Simulation summary

| Crystal | Symmetry | Functional | CIELAB lightness | a* | CIE b* | Colour coordinate C* (CIELAB) |
|---|---|---|---|---|---|---|
| Pd3Sb2S2 | I213 | r2SCAN | 77 | 2 | 3 | 3 |